transition-state theory on ωB97M-V//r2SCAN+rVV10 run on methylated a-SiO2 representing SiOCH, with surface densities of 2.8 nm⁻² for Si-CH3 and 1.4 nm⁻² for OH, reaction [C2H3O2]* + Ru(tmm)(CO)3 → [C2H3O2]Ru(tmm)(CO)2* + CO (Ru(tmm)(CO)3 = tricarbonyl(trimethylenemethane)ruthenium) at a full inhibitor layer of acetic acid (bound by AcOH + OH* → C2H3O2* + H2O; 0.7 per nm²), 1.45 nm² supercell, gas pressure 10 Pa (remark: not checked against measurements; an unconfirmed saddle; one patch of a glass that a learned potential made; the slab may have a lower form; with estimated vibrations) finished: base-10 logarithm of the unimolecular rate constant from the adsorbed state in s⁻¹ at 250 °C = -5.3